Calculated properties

rigid-ion Morse (force field) predicts that LiCuO(110) surface (I4/mmm) (12.0 Å film) has a surface energy σ of 0.32 J m-2.

PET-OMat-S (machine-learned potential) gives Ti2CSi(100) surface (Pmn21) (6.0 Å film) a surface energy σ of 1.92 J m-2.